With r2SCAN+SOC, we obtain for Sb3Te2(10-11) surface (space group R-3m) (10.9-Å-thick slab) (remark: doubtful: it includes the strain energy of another functional's geometry) a surface energy of 0.2 J/m².
With GGA-PBEsol, we obtain for the (100) surface of InAl2Sb3 (space group C2) (20.0 Å film) a surface energy of 0.5 J/m².
With GGA-PBEsol, we obtain for As2Ni3Sb2(010) surface (space group P2_1/c) (12.7-Å-thick slab) a surface energy of 1.0 J/m².
With TPSS, we obtain for B2NP(100) surface (space group P-4m2) (10.1-Å-thick slab) (remark: doubtful: it includes the strain energy of another functional's geometry) a surface energy of 1.1 J/m².
Calculations on the (11-20) surface of PbCdSnS3 (space group P3m1) (4.0 Å film) with MS0 (remark: doubtful: it includes the strain energy of another functional's geometry) yield a surface energy of 0.1 J/m².
Calculations on Al2As2GaP(010) surface (space group Imm2) (5.9-Å-thick slab) with r²SCAN yield a surface energy of 0.9 J/m².
Calculations on the (11-20) surface plane of lanthanum zinc nitride La3ZnN (space group R-3c) (7.0-Å-thick slab) with r2SCAN+D3(BJ) (remark: doubtful: it includes the strain energy of another functional's geometry) yield a surface energy of 1.0 J/m².
Calculations on the (100) surface plane of ZrTiSn intermetallic (space group P4/nmm) (9.9-Å-thick slab) with r²SCAN yield a surface energy of 1.9 J/m².
With GGA-PBEsol, we obtain for the (100) surface plane of tantalum vanadium germanide TaVGe (space group P4/nmm) (7.1-Å-thick slab) a surface energy of 2.6 J/m².
Calculations on the (110) surface plane of Y2PtIn intermetallic (space group P4/mmm) (5.0-Å-thick slab) with HSE (remark: doubtful: it includes the strain energy of another functional's geometry) yield a surface energy of 1.0 J/m².
With r2SCAN+D3(BJ)-ATM, we obtain for the (001) surface of Y2Pt (space group Pnma) (17.4 Å film) (remark: doubtful: it includes the strain energy of another functional's geometry) a surface energy of 1.2 J/m².
With r²SCAN, we obtain for the (11-20) surface plane of LaAg2Sn intermetallic (space group P6_3/mmc) (11.9-Å-thick slab) a surface energy of 0.9 J/m².
Calculations on the (11-20) surface plane of magnesium lanthanum nickel phosphide MgLaNi2P2 (space group P-3m1) (4.0-Å-thick slab) with r²SCAN yield a surface energy of 1.1 J/m².
Calculations on AsBi2S2(010) surface (space group C2/m) (4.0-Å-thick slab) with PET-OMat-S (machine-learned potential) yield a surface energy of 0.3 J/m².
Calculations on NSbTi2(11-20) surface (space group P6_3/mmc) (8.0-Å-thick slab) with LDA (remark: doubtful: it includes the strain energy of another functional's geometry) yield a surface energy of 1.8 J/m².
Calculations on the (100) surface of CdHgS2 (space group P-4m2) (18.6 Å film) with LDA (remark: doubtful: it includes the strain energy of another functional's geometry) yield a surface energy of 0.4 J/m².
With GGA-PBEsol, we obtain for the (110) surface of Mg3BN3 (space group P4/mmm) (6.5 Å film) a surface energy of 0.8 J/m².
With HSEsol+SOC, we obtain for the (10-10) surface plane of scandium ruthenium phosphide Sc6RuP2 (space group P-62m) (18.5-Å-thick slab) (remark: doubtful: it includes the strain energy of another functional's geometry) a surface energy of 0.9 J/m².
With r2SCAN+D3(BJ), we obtain for the (101) surface plane of tantalum germanide Ta2Ge (space group I4/mcm) (4.0-Å-thick slab) a surface energy of 2.4 J/m².
With HSE, we obtain for the (10-10) surface plane of potassium bismuth telluride KBiTe2 (space group R-3m) (3.9-Å-thick slab) (remark: doubtful: it includes the strain energy of another functional's geometry) a surface energy of 0.3 J/m².
Calculations on the (001) surface plane of Fe2Ir intermetallic (space group C2/m) (5.8-Å-thick slab) with HSE (remark: doubtful: it includes the strain energy of another functional's geometry) yield a surface energy of 2.4 J/m².
With PET-OMAD-S (machine-learned potential), we obtain for BiPSc2(11-20) surface (space group R-3m) (9.5-Å-thick slab) a surface energy of 1.2 J/m².
Calculations on Ga2PSb(11-20) surface (space group P3m1) (8.1-Å-thick slab) with r2SCAN+rVV10 yield a surface energy of 0.6 J/m².
With PET-OMat-S (machine-learned potential), we obtain for the (101) surface plane of Zr4NiAg intermetallic (space group P4/mcc) (6.2-Å-thick slab) a surface energy of 1.4 J/m².
Calculations on AsLa2Sb(110) surface (space group P4/mmm) (15.7-Å-thick slab) with GGA-PBEsol yield a surface energy of 0.6 J/m².
With PBEsol+D4, we obtain for Mg2SeTe(11-20) surface (space group R-3m) (8.0-Å-thick slab) a surface energy of 0.8 J/m².
With PET-OMat-S (machine-learned potential), we obtain for the (100) surface plane of barium nickel tin antimonide BaNi2SnSb (space group P4/nmm) (9.0-Å-thick slab) a surface energy of 0.6 J/m².
With r²SCAN, we obtain for the (110) surface of Ta4Mn (space group I4/m) (5.1 Å film) a surface energy of 3.0 J/m².
With r²SCAN, we obtain for the (001) surface plane of CrCo intermetallic (space group Pmma) (12.9-Å-thick slab) a surface energy of 3.2 J/m².
With r²SCAN, we obtain for the (11-20) surface plane of scandium carbide Sc5C (space group R-3m) (8.1-Å-thick slab) a surface energy of 1.6 J/m².
With r2SCAN+SOC, we obtain for the (010) surface of Sr2CaGa2Ge2 (space group Immm) (9.2 Å film) (remark: doubtful: it includes the strain energy of another functional's geometry) a surface energy of 0.9 J/m².
Calculations on the (110) surface plane of yttrium scandium indium nitride YScIn2N4 (space group P4mm) (9.4-Å-thick slab) with GGA-PBEsol yield a surface energy of 0.9 J/m².